| Formula | Symmetry | Method | Onset of direct absorption at 1 per μm [eV] | Calculated onset above band gap [eV] | Onset of direct absorption at 10 per μm [eV] | Direct absorption at 589 nm [per μm] | Efficiency of an ideal solar cell 0.5 μm thick by direct absorption [%] |
|---|---|---|---|---|---|---|---|
| tetragonal Rb3CdH5 | I4/mcm | r²SCAN shifted to the HSE06 gap | 4.25 | 0.09 | 5.10 | 0.00 | 0.0 |